DFT results

* bare W(110) versus amorphous Si3N4 with 4.3 NH2 and 4.3 NH per nm², initial uptake of dichlorobis(cyclopentadienyl)hafnium after the inhibitor (dimethylamino)trimethylsilane (100 Pa; a full layer wherever it stays), precursor at 10 Pa: transition-state theory on optB88-vdW//r²SCAN+rVV10 (no better than guessing on published processes) (remark: r2SCAN+rVV10 missed its lab check on sticking probabilities; first steps on ideal surfaces, not a film's selectivity; one patch of a glass that a learned potential made; the reference surface relaxed to a lower form; the slab has a lower form; this approach missed its lab check on selectivity; uptake on W(110) is rough) log10 of the uptake rate ratio of W(110) to Si₃N₄ at 150 °C -0.3, log10 of the uptake rate ratio of W(110) to Si₃N₄ at 250 °C -0.6, log10 of the uptake rate ratio of W(110) to Si₃N₄ at 350 °C -0.6